Relaxed structures from a DFT study of the In vacancy at the P core of the 90° Shockley partial in InP (F-43m)

They can include metastable forms and reference structures, such as a clean host or a free molecule. Learned potentials proposed many of the starting structures, and made any amorphous part.

The defect in the dipole's cell (In287P288, charge -3), relaxed in r2SCAN:
575
Lattice="20.4103 -20.5032 0.021 22.9027 20.5032 -0.0398 0 0 16.707" pbc="T T T"
P 21.209 -17.52 0.02
In 23.603 -16.661 0.018
P 16.281 -14.084 0.015
P 23.503 -14.102 0.009
In 18.695 -13.238 0.012
P 18.679 -10.671 0.009
P 11.422 -10.633 0.017
In 21.093 -9.82 0.005
P 21.149 -7.258 0.006
In 30.703 -6.473 0.002
In 8.947 -6.361 0.016
In 23.561 -6.39 0.003
P 30.769 -3.926 0.002
P 8.845 -3.805 0.017
P 23.722 -3.829 0.003
In 3.955 -2.979 0.012
In 18.947 -2.98 0.005
In 26.14 -2.944 -0.003
P 19.39 -0.447 0
In 1.102 0.428 0.033
In 8.176 0.404 0.041
In 21.807 0.437 0.001
P 22.084 2.991 -0.006
P 29.484 2.974 -0.012
P 36.87 2.965 0.027
In 17.382 3.898 -0.004
In 24.509 3.86 0.001
In 39.274 3.85 -0.014
P 17.442 6.44 -0.006
P 24.608 6.42 -0.007
P 31.891 6.422 0.004
In 19.835 7.281 -0.01
In 27.038 7.258 0.003
In 34.317 7.283 -0.002
P 12.642 9.78 -0.021
P 19.839 9.831 -0.011
P 27.055 9.827 -0.012
In 15.051 10.581 -0.013
In 22.236 10.693 -0.015
In 29.474 10.691 -0.004
P 15.023 13.113 0.002
P 22.177 13.25 -0.021
P 29.434 13.257 -0.02
In 17.386 14.027 -0.027
In 24.581 14.104 -0.023
P 24.448 16.66 -0.03
In 19.625 17.506 -0.032
P 3.528 -0.441 0.084
In 33.194 -3.187 0.184
In 14.549 0.591 0.202
In 31.982 3.848 0.164
P 33.744 -0.716 0.979
In 12.058 0.592 1.464
P 35.833 -0.652 1.838
P 12.755 -3.71 1.931
In 12.673 -6.291 2.033
In 25.484 0.432 2.037
P 11.424 3.034 2.015
In 6.747 3.892 2.038
In 13.787 3.938 2.048
In 9.059 7.272 2.03
P 17.608 -17.505 2.11
In 20.013 -16.653 2.11
P 19.904 -14.095 2.102
P 27.075 -14.066 2.07
In 15.045 -13.232 2.105
In 22.308 -13.245 2.098
P 15.052 -10.652 2.096
P 22.282 -10.688 2.093
P 29.437 -10.694 2.076
In 31.845 -9.909 2.086
In 10.216 -9.754 2.117
In 17.475 -9.807 2.1
In 24.682 -9.827 2.092
P 31.826 -7.38 2.092
P 24.719 -7.276 2.09
P 10.23 -7.162 2.104
P 17.531 -7.241 2.103
In 34.244 -6.67 2.144
In 19.96 -6.394 2.097
In 27.122 -6.439 2.087
P 27.207 -3.892 2.083
P 5.215 -3.813 2.113
P 20.123 -3.835 2.102
In 29.609 -3.119 2.104
In 36.495 -3.149 2.069
In 22.557 -2.959 2.091
In 7.639 -2.913 2.147
In 15.286 -2.925 2.062
P 30.355 -0.648 2.143
P 15.916 -0.439 2.121
P 23.009 -0.424 2.073
In 4.773 0.429 2.148
In 18.294 0.424 2.112
In 40.802 0.443 2.077
P 33.145 2.761 2.103
P 4.384 2.976 2.081
P 18.515 2.982 2.083
P 25.735 2.99 2.065
In 28.207 3.794 2.08
In 35.457 3.798 2.068
In 20.912 3.853 2.087
P 21.01 6.412 2.081
P 28.263 6.38 2.073
P 35.542 6.396 2.068
P 13.841 6.469 2.078
In 16.247 7.259 2.086
In 23.416 7.276 2.083
In 30.698 7.252 2.117
P 16.241 9.801 2.098
P 23.437 9.838 2.076
P 30.705 9.841 2.084
In 18.63 10.662 2.079
In 25.851 10.694 2.078
P 18.577 13.21 2.075
P 25.807 13.259 2.071
In 20.958 14.092 2.068
In 28.223 14.128 2.076
P 20.823 16.646 2.059
In 23.207 17.514 2.055
P 22.813 20.059 2.064
P 34.218 -4.174 2.235
P 7.23 -0.375 2.262
P 32.484 -0.473 2.829
P 12.322 -0.416 3.859
In 32.94 -2.909 4.039
In 11.644 -2.881 4.093
P 26.614 -0.443 4.133
P 39.509 -0.436 4.085
In 36.985 0.417 4.113
P 14.928 2.97 4.121
P 36.81 2.976 4.122
P 7.872 3.103 4.148
In 31.966 3.692 4.144
In 39.235 3.823 4.145
In 10.265 3.934 4.115
P 10.255 6.474 4.12
P 24.423 16.65 4.149
In 19.603 17.534 4.133
P 21.218 -17.518 4.196
In 23.615 -16.66 4.194
P 16.267 -14.108 4.187
P 23.505 -14.104 4.186
In 18.68 -13.253 4.19
In 25.899 -13.244 4.177
P 11.421 -10.668 4.196
P 18.677 -10.688 4.183
P 25.862 -10.692 4.178
In 13.831 -9.764 4.178
In 21.089 -9.83 4.183
In 28.261 -9.848 4.171
P 21.15 -7.27 4.18
P 28.273 -7.308 4.177
P 13.863 -7.175 4.155
In 30.683 -6.51 4.187
In 16.314 -6.363 4.187
In 23.559 -6.395 4.18
In 9.027 -6.233 4.197
P 30.667 -3.99 4.207
P 37.678 -3.907 4.182
P 16.439 -3.798 4.193
P 23.718 -3.841 4.175
P 9.062 -3.624 4.205
In 3.922 -2.989 4.191
In 18.912 -2.965 4.181
In 26.135 -2.966 4.19
P 3.517 -0.446 4.187
P 19.381 -0.434 4.236
In 1.103 0.43 4.171
In 14.722 0.398 4.197
In 21.821 0.432 4.177
In 29.099 0.382 4.213
P 29.426 2.94 4.156
P 22.104 2.986 4.165
In 17.319 3.828 4.163
In 24.534 3.846 4.158
P 31.893 6.322 4.189
P 17.412 6.386 4.174
P 24.629 6.414 4.16
In 34.301 7.236 4.161
In 12.653 7.284 4.166
In 19.808 7.25 4.169
In 27.058 7.265 4.156
P 12.639 9.818 4.167
P 19.824 9.806 4.166
P 27.085 9.843 4.158
In 15.049 10.609 4.203
In 22.221 10.678 4.164
In 29.507 10.732 4.17
P 15.015 13.138 4.24
P 22.164 13.236 4.157
P 29.506 13.319 4.158
In 17.372 14.052 4.162
In 24.565 14.094 4.156
In 8.352 0.585 4.393
In 10.84 0.586 5.656
P 34.074 -3.814 6.223
In 36.455 -2.98 6.228
P 30.296 -0.5 6.239
P 35.949 -0.493 6.199
In 25.425 0.435 6.22
In 40.76 0.422 6.179
P 11.433 3.034 6.179
P 25.726 2.989 6.245
In 20.907 3.834 6.249
In 28.191 3.822 6.225
In 13.825 3.853 6.225
P 35.522 6.333 6.243
P 13.837 6.408 6.236
P 28.252 6.397 6.248
In 9.066 7.284 6.219
In 23.418 7.259 6.247
P 23.435 9.823 6.248
In 25.849 10.676 6.245
P 18.574 13.206 6.249
P 25.796 13.239 6.24
In 20.951 14.1 6.24
In 28.21 14.105 6.239
P 20.807 16.655 6.225
In 23.192 17.525 6.232
P 22.812 20.073 6.212
P 17.577 -17.52 6.273
In 19.989 -16.669 6.278
P 19.896 -14.106 6.278
P 27.082 -14.065 6.278
In 15.022 -13.263 6.271
In 22.301 -13.252 6.274
P 15.039 -10.679 6.258
P 22.281 -10.691 6.272
P 29.455 -10.675 6.258
In 31.858 -9.853 6.274
In 10.215 -9.771 6.281
In 17.462 -9.829 6.267
In 24.68 -9.819 6.262
P 17.527 -7.264 6.259
P 24.726 -7.266 6.267
P 31.844 -7.321 6.284
P 10.228 -7.177 6.281
In 19.953 -6.41 6.264
In 27.132 -6.409 6.266
In 34.19 -6.366 6.265
In 12.669 -6.299 6.267
P 20.113 -3.854 6.257
P 27.253 -3.865 6.276
P 5.191 -3.843 6.268
P 12.742 -3.712 6.274
In 22.542 -2.977 6.257
In 7.603 -2.92 6.27
In 15.253 -2.913 6.304
In 29.639 -2.941 6.285
P 6.979 -0.431 6.325
P 22.99 -0.443 6.252
In 4.606 0.424 6.309
In 18.137 0.427 6.31
P 33.114 2.794 6.296
P 4.376 2.984 6.267
P 18.496 2.973 6.254
In 35.517 3.721 6.254
In 6.75 3.888 6.263
P 21.009 6.397 6.252
In 16.234 7.243 6.266
In 30.696 7.228 6.262
P 16.242 9.788 6.285
P 30.705 9.823 6.255
In 18.63 10.658 6.253
P 15.671 -0.377 6.42
In 33.223 0.092 6.631
P 10.57 -0.434 8.036
In 28.999 0.397 8.209
In 37.241 0.369 8.211
In 25.889 -13.201 8.349
In 28.278 -9.811 8.342
P 13.89 -7.237 8.329
P 37.633 -3.908 8.316
P 16.488 -3.847 8.348
In 26.098 -2.964 8.34
In 11.267 -2.904 8.265
P 19.385 -0.459 8.343
P 26.529 -0.435 8.337
P 39.68 -0.448 8.31
In 21.799 0.432 8.324
P 36.83 2.924 8.337
P 7.932 2.983 8.328
P 22.092 2.982 8.34
P 29.355 2.95 8.337
P 15.011 3.101 8.335
In 24.523 3.843 8.333
In 39.232 3.829 8.329
In 10.293 3.896 8.277
In 17.39 3.893 8.349
P 10.256 6.442 8.299
P 17.45 6.436 8.349
P 24.615 6.407 8.34
In 27.043 7.247 8.339
In 34.295 7.211 8.33
In 12.658 7.258 8.318
In 19.842 7.28 8.343
P 12.645 9.796 8.324
P 19.841 9.831 8.343
P 27.057 9.817 8.339
In 15.023 10.686 8.338
In 22.237 10.692 8.336
In 29.48 10.671 8.344
P 14.959 13.237 8.341
P 22.171 13.249 8.328
P 29.436 13.242 8.333
In 17.355 14.059 8.323
In 24.575 14.103 8.328
P 24.437 16.66 8.317
In 19.58 17.507 8.311
P 21.203 -17.522 8.368
In 23.598 -16.661 8.37
P 16.26 -14.104 8.364
P 23.505 -14.101 8.362
In 18.675 -13.251 8.365
P 11.41 -10.689 8.371
P 18.666 -10.686 8.361
P 25.873 -10.654 8.351
In 13.831 -9.815 8.351
In 21.081 -9.831 8.358
P 21.134 -7.271 8.359
P 28.308 -7.265 8.352
In 8.946 -6.368 8.37
In 16.331 -6.402 8.352
In 23.545 -6.403 8.353
In 30.707 -6.405 8.364
P 30.795 -3.863 8.361
P 8.846 -3.81 8.372
P 23.687 -3.848 8.355
In 3.944 -2.977 8.363
In 18.938 -2.991 8.352
P 3.509 -0.44 8.43
In 1.075 0.423 8.371
In 8.177 0.407 8.396
In 31.86 3.697 8.352
P 31.878 6.314 8.36
In 33.177 -2.937 8.475
In 14.56 0.588 8.555
P 33.971 -0.556 9.172
In 12.064 0.593 9.815
P 12.755 -3.719 10.284
P 36.017 -0.583 10.252
P 17.595 -17.514 10.449
P 27.08 -14.063 10.421
In 22.305 -13.247 10.448
P 15.028 -10.695 10.449
P 22.282 -10.689 10.443
P 29.449 -10.683 10.425
In 31.859 -9.891 10.43
In 24.682 -9.821 10.442
P 31.848 -7.363 10.427
P 24.722 -7.269 10.44
In 19.941 -6.41 10.448
In 27.126 -6.415 10.433
In 12.67 -6.301 10.384
P 27.232 -3.864 10.427
In 36.502 -3.087 10.449
In 22.524 -2.975 10.442
In 29.634 -3.016 10.428
In 15.286 -2.93 10.416
P 29.996 -0.478 10.392
P 22.909 -0.433 10.446
In 25.339 0.447 10.405
In 40.798 0.433 10.421
P 4.384 2.977 10.431
P 11.43 3.037 10.365
P 18.526 2.972 10.434
P 25.706 2.992 10.436
In 35.511 3.678 10.434
In 20.924 3.842 10.438
In 28.172 3.821 10.434
In 6.748 3.894 10.389
In 13.793 3.941 10.397
P 35.495 6.298 10.422
P 21.017 6.402 10.432
P 28.245 6.393 10.438
P 13.844 6.473 10.425
In 9.064 7.282 10.381
In 16.245 7.279 10.424
In 23.423 7.266 10.432
P 16.232 9.826 10.418
P 23.439 9.83 10.426
P 30.706 9.81 10.435
In 18.627 10.674 10.426
In 25.852 10.688 10.427
P 18.563 13.223 10.417
P 25.805 13.254 10.419
In 20.949 14.093 10.415
In 28.22 14.127 10.422
P 20.806 16.646 10.398
In 23.193 17.511 10.402
P 22.811 20.057 10.418
In 20.002 -16.66 10.456
P 19.9 -14.101 10.45
In 15.008 -13.285 10.455
In 10.214 -9.775 10.461
In 17.452 -9.833 10.451
P 17.513 -7.263 10.456
P 10.229 -7.18 10.454
In 34.222 -6.493 10.511
P 20.096 -3.85 10.457
P 5.211 -3.814 10.46
In 7.635 -2.913 10.496
P 15.926 -0.445 10.476
In 4.761 0.429 10.495
In 18.308 0.414 10.467
P 33.005 2.857 10.547
In 30.691 7.214 10.45
P 34.144 -3.972 10.612
P 7.22 -0.375 10.611
In 32.37 0.342 10.92
P 12.326 -0.417 12.209
In 11.644 -2.881 12.442
In 28.841 0.42 12.442
In 37.1 0.41 12.413
P 21.213 -17.521 12.543
In 23.612 -16.666 12.543
P 16.269 -14.106 12.54
P 23.501 -14.11 12.535
In 18.684 -13.252 12.537
In 25.895 -13.254 12.526
P 11.417 -10.681 12.547
P 18.674 -10.688 12.534
P 25.853 -10.703 12.527
In 28.252 -9.871 12.518
In 13.829 -9.772 12.527
In 21.086 -9.833 12.531
P 21.141 -7.274 12.531
P 28.25 -7.334 12.523
P 13.859 -7.182 12.507
In 30.665 -6.586 12.518
In 16.311 -6.368 12.54
In 23.548 -6.402 12.525
In 9.026 -6.233 12.542
P 30.638 -4.069 12.503
P 37.692 -3.899 12.542
P 23.692 -3.848 12.527
In 3.92 -2.989 12.538
In 18.906 -2.968 12.543
In 26.105 -2.985 12.513
P 3.514 -0.447 12.54
P 26.445 -0.44 12.524
P 39.59 -0.437 12.494
In 1.099 0.428 12.528
In 14.727 0.398 12.549
P 14.93 2.97 12.471
P 22.1 2.985 12.534
P 36.843 2.967 12.519
P 7.873 3.102 12.499
In 17.322 3.826 12.507
In 24.526 3.849 12.533
In 39.266 3.83 12.498
In 10.266 3.933 12.464
P 17.413 6.386 12.507
P 24.624 6.416 12.525
P 10.256 6.473 12.469
In 19.81 7.248 12.514
In 34.309 7.224 12.514
In 12.655 7.281 12.514
In 27.05 7.27 12.527
P 12.643 9.815 12.511
P 19.825 9.804 12.507
P 27.081 9.846 12.516
In 15.05 10.616 12.527
In 22.221 10.677 12.511
In 29.503 10.735 12.509
P 15.021 13.149 12.548
P 22.163 13.235 12.502
P 29.504 13.321 12.503
In 17.383 14.056 12.522
In 24.565 14.093 12.504
P 24.421 16.649 12.493
In 19.626 17.53 12.493
P 16.435 -3.803 12.55
P 9.062 -3.624 12.552
P 19.373 -0.437 12.611
In 21.809 0.433 12.578
P 29.356 2.945 12.551
In 31.859 3.749 12.64
P 31.878 6.344 12.574
In 32.941 -3.121 12.72
In 8.35 0.582 12.739
P 32.252 -0.652 13.457
In 10.84 0.583 14.004
P 30.205 -0.653 14.343
P 11.431 3.031 14.529
P 17.595 -17.511 14.635
In 20.006 -16.663 14.633
P 19.899 -14.102 14.628
P 27.077 -14.073 14.629
In 22.305 -13.253 14.625
In 15.061 -13.227 14.629
P 15.052 -10.652 14.613
P 22.276 -10.693 14.623
P 29.448 -10.693 14.608
In 31.856 -9.892 14.626
In 10.216 -9.757 14.628
In 17.477 -9.814 14.622
In 24.675 -9.831 14.613
P 31.845 -7.36 14.626
P 17.535 -7.252 14.614
P 24.708 -7.279 14.617
P 10.229 -7.166 14.629
In 27.113 -6.451 14.615
In 19.961 -6.402 14.62
In 12.671 -6.294 14.618
P 27.196 -3.902 14.614
P 5.191 -3.841 14.616
P 20.121 -3.846 14.617
P 12.742 -3.708 14.626
In 29.6 -3.147 14.593
In 22.55 -2.97 14.624
In 36.494 -3.03 14.615
In 7.604 -2.92 14.619
P 36.068 -0.485 14.578
In 40.801 0.435 14.574
P 4.372 2.98 14.618
P 18.488 2.979 14.608
P 25.721 2.999 14.632
In 20.898 3.84 14.61
In 28.179 3.826 14.643
In 35.642 3.83 14.641
In 6.747 3.881 14.614
In 13.823 3.85 14.575
P 13.835 6.405 14.587
P 21.002 6.402 14.606
P 28.247 6.401 14.623
P 35.551 6.405 14.614
In 16.236 7.227 14.601
In 9.063 7.268 14.571
In 23.41 7.267 14.606
In 30.673 7.28 14.632
P 16.248 9.769 14.604
P 23.431 9.829 14.601
P 30.698 9.858 14.605
In 18.635 10.646 14.6
In 25.845 10.682 14.601
P 18.589 13.195 14.595
P 25.795 13.244 14.591
In 20.965 14.095 14.594
In 28.21 14.108 14.587
P 20.83 16.651 14.583
In 23.213 17.523 14.589
P 22.84 20.072 14.591
In 34.238 -6.548 14.658
P 34.191 -4.012 14.72
In 15.252 -2.91 14.66
P 6.98 -0.432 14.674
P 23.012 -0.436 14.653
In 4.607 0.421 14.661
In 18.13 0.432 14.676
In 25.452 0.447 14.681
P 15.666 -0.374 14.777
P 33.21 2.97 14.757
In 33.751 0.486 15.202
P 10.569 -0.433 16.385
In 11.267 -2.901 16.617
In 37.243 0.412 16.638
In 10.29 3.887 16.63
In 25.887 -13.209 16.702
P 25.865 -10.663 16.704
In 13.848 -9.784 16.708
In 28.272 -9.834 16.694
P 28.295 -7.288 16.703
P 13.9 -7.212 16.683
In 16.343 -6.387 16.707
P 37.692 -3.931 16.678
P 16.497 -3.833 16.704
P 26.801 -0.435 16.688
P 39.665 -0.448 16.688
In 29.377 0.412 16.656
P 7.927 2.979 16.681
P 15.004 3.103 16.689
P 10.25 6.432 16.654
In 12.653 7.242 16.675
